Ti13Se8S18 (P-3m1); r²SCAN+rVV10; magnetic moment 0.0 μB/atom
AcCoO₃ (Imma); r²SCAN+U; magnetic moment 0.4 μB/atom